Simulation summary

* GaSbSeTe2, 2D sheet: DFT (PBE) (remark: doubtful) ionization energy 5.12 eV